According to HSE06, Sc2Ru2Al (space group Immm) has a calculated band gap of 0.00 eV.
At the HSE06 level, Cu2AlInSe4 (space group I-4) shows a calculated band gap of 1.48 eV.
At the vdW-DF3-opt2 level, monoclinic NaLa₂TlTe₄ (space group P2/m, no. 10) shows a calculated band gap of 1.04 eV.
According to r2SCAN, tetragonal BaSr₂In (space group I4/mmm, no. 139) has a calculated band gap of 0.00 eV.